Crystal	Space group	System	Functional	Result
C₆H₁₈AlCl₃N₂	Pnma, #62	under uniaxial strain of +2% in the [100] direction	r2SCAN+D3(BJ)	energy relative to the unstrained cell 0.075 meV/atom; uniaxial stress, positive in tension 0.093 GPa
layered perovskite strontium pyroniobate	Cmc2₁, #36	(001) plane strained biaxially by -4.5%, remaining dimensions unchanged	PET-OMAD-S (machine-learned potential)	energy relative to the unstrained cell 47.41 meV/atom; mean in-plane stress, positive in tension -13.65 GPa